Computed values

| Crystal | System | Functional | Remark | e²Qq/h of ¹¹⁵In [MHz] |
|---|---|---|---|---|
| bixbyite diindium trioxide | Ag_In center, charge +1, spin 1/2, on the In site with 6 O at a mean 2.18 Å, about Ci symmetry, nucleus: In with 6 O at 2.12 to 2.26 Å, 3.37 Å from the atom with the most spin, mean of 2 alike | r2SCAN on HSE06 geometries | the sign means little, as η is near 1 | 86.2 |